SrCuMnSe3 (Cmcm), neutral Se interstitial, 36-atom cell, from the pure elements / DFT-PBEsol / ΔE_f 1.34 eV